DFT results

According to DFT (LDA), the $\mathrm{Ni_{Al}}$ defect in cubic AlP (on 1 of 27 sublattice sites) (remark: doubtful: the moment doesn't fit the electron count, so bands are partly filled on this k-mesh) has a total spin magnetic moment of the cell of 1.25 μB and a maximum site-projected spin moment of 0.583 μB.

According to DFT (r2SCAN), a (110)-oriented MgTiTa surface (P4/nmm) (film thickness 4.6 Å) has a mean nearest-neighbour distance of 2.706 angstrom, a z$_{max}$ − z$_{min}$ of the slab's atomic positions of 2.288 angstrom and a smallest interatomic separation of 2.611 angstrom.

At the rev-vdW-DF2 level, Ba$_2$YbReO$_6$ (Fm$\bar{3}$m) shows a near-Fermi-level density of states (DOS, window half-width ≈ 0.4 eV) of 0.518 states/eV per atom.

At the DFT (PBEsol) level, OsFeP$_2$ (Pmc2$_1$) shows a v$_t$ (polycrystal) of 3.488 km/s and a Debye temperature from elastic constants of 502.3 K.